Computed values

## Nb2WRh (P4/mmm)
r2SCAN results
unscreened Drude plasma frequency ħω_p: 5.07 eV
minimum unscreened ħω_p over polarizations: 4.98 eV
ħω of the lowest plasmon: 22.70 eV
plasmonic quality factor −ε1/ε2 at 633 nm: 0.28
solar-weighted absorptance of an optically thick sample: 34 %
visible transmittance T_vis at a film thickness of 10 nm: 12 %

## YSc2Mg (Immm)
r2SCAN results
net spin moment: 0.00 μ_B/atom